First-principles data

| compound | case | theory | remark | lower limit of log10 of the uptake rate on H-terminated Si(110) over that on SiO2 (400 °C) | lower limit of log10 of the uptake rate on H-terminated Si(110) over that on SiO2 (500 °C) | lower limit of log10 of the uptake rate on H-terminated Si(110) over that on SiO2 (600 °C) | upper limit of log10 of the uptake rate on H-terminated Si(110) over that on SiO2 (400 °C) | upper limit of log10 of the uptake rate on H-terminated Si(110) over that on SiO2 (500 °C) | upper limit of log10 of the uptake rate on H-terminated Si(110) over that on SiO2 (600 °C) |
|---|---|---|---|---|---|---|---|---|---|
| Si(110), with one H on each top Si atom versus amorphous SiO2 with 4.1 OH per nm² | initial uptake of SiHCl3 with no inhibitor, precursor partial pressure 10 Pa | transition-state theory on HSE06-D3(BJ)//r2SCAN+rVV10 (no better than guessing on published processes) | r2SCAN+rVV10 missed its lab check on sticking probabilities; first steps on ideal surfaces, not a film's selectivity; one patch of a glass that a learned potential made; the limits are for a further step that takes 1 s or no time; the slab has a lower form; this approach missed its lab check on selectivity | -12.9 | -11.0 | -9.5 | -8.6 | -7.2 | -6.2 |